## Hf2NbTi5Si8 (Pmm2)
DFT-PBEsol results
N(E) within ~0.4 eV of E_F: 0.579 states/eV per atom

## iron (I4/mmm, no. 139)
PBE+rVV10L results
N(E) within ~0.4 eV of E_F: 1.273 states/eV per atom
largest atomic spin magnetic moment: 1.544 μB
lab value: Fe (γ (fcc), Fm-3m): ordered moment 0.7 μB (for Fe, approximate, metastable γ-Fe at low temperature)

## Ga5SbN4As2 (P3m1, no. 156), on the lattice of Ga5AlN4As2
DFT-PBEsol results
N(E) within ~0.4 eV of E_F: 0.185 states/eV per atom

## rhombohedral bismuth (R-3m, no. 166)
DFT-PBE results
remark: doubtful
N(E) within ~0.4 eV of E_F: 0.204 states/eV per atom

## Ir5Sn7 (I4mm, no. 107)
revTPSS results
remark: doubtful
N(E) within ~0.4 eV of E_F: 0.360 states/eV per atom

## DyLaRu6C4 (P6/mmm, no. 191), +1.2% biaxial strain in the (11-20) plane
DFT-PBE results
N(E) within ~0.4 eV of E_F: 0.724 states/eV per atom
spin polarization near the Fermi level: -40.66 %
largest atomic spin magnetic moment: 4.703 μB
average in-plane stress (tensile positive): 5.508 GPa

## Ti5Ga4 (P63/mcm), -0.8% biaxial strain in the (0001) plane
DFT-PBEsol results
N(E) within ~0.4 eV of E_F: 1.047 states/eV per atom
total energy per atom referenced to zero strain: 1.805 meV atom⁻¹
average in-plane stress (tensile positive): -2.407 GPa

## AuCuSn2 (P-31m, no. 162)
DFT-PBEsol results
N(E) within ~0.4 eV of E_F: 0.341 states/eV per atom